{"compound": "short-circuited TiN(111)/AlN(0001)/TiN(111) capacitor with a wurtzite film and Ti-terminated electrodes", "system": "8 cation planes thick, rock-salt TiN strained to fit the film, abrupt single-domain model, with 1/3 N removed for each outermost cation at its top interface, at the bottom electrode", "method": "PBEsol on r2SCAN+rVV10 geometries", "remark": "the same calculation in r2SCAN+rVV10 missed its lab check; sensitive to spin; includes any change in the interface's bonding", "change in electron Schottky barrier height on polarization reversal (P away from minus toward the electrode) [eV]": -0.26}
{"compound": "zinc-blende ZnS", "system": "S-site Te (Te_S)", "method": "HSE06", "remark": "a charge may not be stable; the host's gap may be too narrow", "(+/0) thermodynamic transition level above the valence band edge [eV]": 0.07, "(+/0) thermodynamic transition level below the conduction band edge [eV]": 3.31}
{"compound": "amorphous In-Ga-Zn-O (In:Ga:Zn = 2:1:3)", "system": "Zn atom (bonded to 4 O; 2.45 Å from the defect) at interstitial H (charge +1; as a hydroxyl; nearest metals Zn at 2.4 Å, In at 2.7 Å, In at 2.7 Å, Zn at 2.9 Å and Zn at 3.0 Å)", "method": "r²SCAN", "remark": "not checked against measurements; a learned potential made the glass; without the cell's charged background, about 0.2 eV higher per unit of positive charge; with the core hole its sign may differ", "Zn 1s binding energy shift in the initial-state approximation, relative to the Zn mean in the pristine film [eV]": -0.10, "initial-state Zn 1s core-level shift (CLS) from the same atom's binding energy in the pristine structure [eV]": 0.20}
{"compound": "GaN", "system": "Sc–F complex (Sc_Ga–Fᵢ), net spin 0 μB at charge +1 and 1 μB at charge 0", "method": "r²SCAN", "remark": "the same atoms are lower as another defect; one charge is never the lowest (negative U); one vibration describes it poorly; one charge would lose its carrier to a band; such values missed their lab check", "effective phonon energy ħΩ in charge state +1, along the +1/0 configuration coordinate [meV]": 24, "effective phonon energy ħΩ in charge state 0, along the +1/0 configuration coordinate [meV]": 34}